## Ni₂Te₃O₈ (space group C2/c, no. 15)
r²SCAN+U results
shear modulus: 38 GPa
Young modulus: 94 GPa

## Ca2FeRhO6 (space group P21/c)
r²SCAN+U results
shear modulus: 81 GPa
Young modulus: 209 GPa

## Cu₂KS₃ (space group Cmcm, no. 63)
r²SCAN+rVV10 results
shear modulus: 14 GPa
Young modulus: 37 GPa

## Ca₂PF (space group Pmmn, no. 59)
r2SCAN results
shear modulus: 35 GPa
Young modulus: 87 GPa

## Sr₄N₂IBr (space group R3̄m, no. 166)
r²SCAN+rVV10 results
shear modulus: 31 GPa
Young modulus: 77 GPa

## Mg2Ge2AsP3 (space group C2)
r2SCAN results
shear modulus: 34 GPa
Young modulus: 87 GPa

## In₃O₄ (space group Fd3̄m, no. 227)
r2SCAN results
shear modulus: 36 GPa
Young modulus: 100 GPa

## AgIrHf₄ (space group P4/mmm, no. 123)
r2SCAN results
shear modulus: 61 GPa
Young modulus: 160 GPa